Simulation summary

Calculations on a (110) thin film of LaYAgCu (thickness ≈ 8 Å, Zn substituted for the outermost Ag) with DFT-PBEsol yield a near-Fermi-level density of states (DOS, window half-width ≈ 0.2 eV) of 1.036 states/eV per atom.
With DFT-PBEsol, we obtain for NiAu3 (P4/mmm) a near-Fermi-level density of states (DOS, window half-width ≈ 0.2 eV) of 0.553 states/eV per atom and a mean Fermi speed of 5.296 10⁵ m/s.
Calculations on RuIr<sub>3</sub>(10-10) surface (#194) (9.4 Å thin film) with DFT (r2SCAN) yield a near-Fermi-level density of states (DOS, window half-width ≈ 0.2 eV) of 1.301 states/eV per atom.
With r²SCAN+SOC, we obtain for Y<sub>2</sub>RhZn<sub>6</sub>(11-20) surface (#164) (11.1 Å thin film) a near-Fermi-level density of states (DOS, window half-width ≈ 0.2 eV) of 0.581 states/eV per atom.
With DFT (LDA), we obtain for the (101) surface of NiCuIn4 (P4/mmm) (10.7 Å film) (remark: doubtful) a near-Fermi-level density of states (DOS, window half-width ≈ 0.2 eV) of 0.500 states/eV per atom.
Calculations on TaRh<sub>2</sub>Ni(100) surface (#139) (7.7 Å thin film) with DFT-PBEsol yield a near-Fermi-level density of states (DOS, window half-width ≈ 0.2 eV) of 0.883 states/eV per atom.
With DFT (r2SCAN), we obtain for Zr<sub>4</sub>N(110) surface (#64) (5.6 Å thin film) a near-Fermi-level density of states (DOS, window half-width ≈ 0.2 eV) of 1.022 states/eV per atom.
Calculations on Pt<sub>4</sub>Cu<sub>5</sub> (#139) with DFT-PBEsol yield a near-Fermi-level density of states (DOS, window half-width ≈ 0.2 eV) of 0.744 states/eV per atom, an arithmetic mean of the Voigt and Reuss shear moduli of 69.72 GPa, a VRH-averaged elastic modulus E of 189.2 GPa, a stiffness matrix element C11 of 339.7 GPa, a stiffness matrix element C12 of 127.5 GPa and a stiffness matrix element C13 of 191.5 GPa.
With r²SCAN+rVV10, we obtain for Sc<sub>3</sub>AsTe(010) surface (#11) (7.9 Å thin film) a near-Fermi-level density of states (DOS, window half-width ≈ 0.2 eV) of 0.861 states/eV per atom.
Calculations on RuIr(110) surface (#141) (8.1 Å thin film) with DFT-PBEsol yield a near-Fermi-level density of states (DOS, window half-width ≈ 0.2 eV) of 1.240 states/eV per atom.
With mBEEF, we obtain for Ru<sub>2</sub>Rh<sub>3</sub>Pt<sub>4</sub> (#12) a near-Fermi-level density of states (DOS, window half-width ≈ 0.2 eV) of 1.164 states/eV per atom.
Calculations on CoPt<sub>2</sub>(001) surface (#63) (7.6 Å thin film) with optPBE-vdW yield a near-Fermi-level density of states (DOS, window half-width ≈ 0.2 eV) of 1.405 states/eV per atom, a near-E<sub>F</sub> spin polarization of -46.96 % and a maximum local spin moment of 1.959 Bohr magnetons.
With DFT-PBEsol, we obtain for the (11-20) surface of SrCu (R-3m) (6.4 Å film) a near-Fermi-level density of states (DOS, window half-width ≈ 0.2 eV) of 0.630 states/eV per atom.
With r²SCAN+SOC, we obtain for SrPdSi3 (I4mm) a near-Fermi-level density of states (DOS, window half-width ≈ 0.2 eV) of 0.317 states/eV per atom.
With r²SCAN+SOC, we obtain for AuGa(11-20) surface (#194) (5.8 Å thin film) a near-Fermi-level density of states (DOS, window half-width ≈ 0.2 eV) of 0.431 states/eV per atom.
Calculations on a (101) thin film of Sr<sub>2</sub>Ag (around 10 Å in thickness) with DFT (r2SCAN) yield a near-Fermi-level density of states (DOS, window half-width ≈ 0.2 eV) of 0.880 states/eV per atom.
Calculations on TaSn<sub>2</sub> (#140) with DFT (r2SCAN) yield a near-Fermi-level density of states (DOS, window half-width ≈ 0.2 eV) of 0.535 states/eV per atom.
With HSE12s, we obtain for the (100) surface of MnNi2Zn (I4/mmm) (5.6 Å film) (remark: doubtful: the cells may be in different spin or electronic states, so their differences needn't come from the stated change) a near-Fermi-level density of states (DOS, window half-width ≈ 0.2 eV) of 0.282 states/eV per atom and a near-E<sub>F</sub> spin polarization of -5.99 %.
Calculations on RhPt<sub>3</sub>(100) surface (#139) (9.7 Å thin film) with hybrid DFT (HSE06) yield a near-Fermi-level density of states (DOS, window half-width ≈ 0.2 eV) of 1.127 states/eV per atom.
Calculations on the (11-20) surface of GaAlAs2 (P-3m1) (5.6 Å film) with SCAN+rVV10 (remark: doubtful: the cell's symmetry or starting geometry may have kept it from a lower structure) yield a near-Fermi-level density of states (DOS, window half-width ≈ 0.2 eV) of 0.458 states/eV per atom.
With DFT-PBEsol, we obtain for a (110) thin film of LaCu<sub>2</sub> (around 13 Å in thickness) a near-Fermi-level density of states (DOS, window half-width ≈ 0.2 eV) of 0.704 states/eV per atom.
Calculations on SrYPt<sub>2</sub>P<sub>2</sub>(11-20) surface (#164) (6.1 Å thin film) with DFT (LDA) yield a near-Fermi-level density of states (DOS, window half-width ≈ 0.2 eV) of 0.787 states/eV per atom.
Calculations on a (110) thin film of IrPtGe<sub>4</sub> (thickness ≈ 8 Å, Pd substituted for the outermost Ir) with DFT (r2SCAN) yield a near-Fermi-level density of states (DOS, window half-width ≈ 0.2 eV) of 0.370 states/eV per atom.
Calculations on Co<sub>3</sub>Pt<sub>5</sub>(110) surface (#123) (5.7 Å thin film) with HSEsol (remark: doubtful: the cells may be in different spin or electronic states, so their differences needn't come from the stated change) yield a near-Fermi-level density of states (DOS, window half-width ≈ 0.2 eV) of 0.399 states/eV per atom, a near-E<sub>F</sub> spin polarization of -21.96 % and a maximum local spin moment of 2.539 Bohr magnetons.
Calculations on La<sub>5</sub>As<sub>4</sub>S(110) surface (#139) (12.1 Å thin film) with DFT (r2SCAN) yield a near-Fermi-level density of states (DOS, window half-width ≈ 0.2 eV) of 0.241 states/eV per atom.
Calculations on a (010) film of TaIr2 (about 12 Å thick, with Au for the outermost Ir) with DFT (r2SCAN) yield a near-Fermi-level density of states (DOS, window half-width ≈ 0.2 eV) of 0.526 states/eV per atom.
Calculations on Ti<sub>6</sub>ZnAs<sub>2</sub>(10-10) surface (#189) (17.8 Å thin film) with r²SCAN+D3(BJ) yield a near-Fermi-level density of states (DOS, window half-width ≈ 0.2 eV) of 0.905 states/eV per atom.
Calculations on Zr<sub>2</sub>MoGe<sub>2</sub>(100) surface (#127) (6.8 Å thin film) with hybrid DFT (HSE06) yield a near-Fermi-level density of states (DOS, window half-width ≈ 0.2 eV) of 0.781 states/eV per atom.
With DFT-PBEsol, we obtain for the (100) surface of TaRuCu2 (I4/mmm) (9.1 Å film) a near-Fermi-level density of states (DOS, window half-width ≈ 0.2 eV) of 0.591 states/eV per atom.
Calculations on the (0001) surface of C40 TiSi2 (P6222) (8.7 Å film) with hybrid DFT (HSE06) yield a near-Fermi-level density of states (DOS, window half-width ≈ 0.2 eV) of 0.319 states/eV per atom.
With optPBE-vdW, we obtain for the (010) surface of Hf2NbVN4 (Cm) (6.2 Å film) a near-Fermi-level density of states (DOS, window half-width ≈ 0.2 eV) of 0.427 states/eV per atom.
With r²SCAN+rVV10, we obtain for Y4PdCu2Zn (R-3m) a near-Fermi-level density of states (DOS, window half-width ≈ 0.2 eV) of 0.553 states/eV per atom.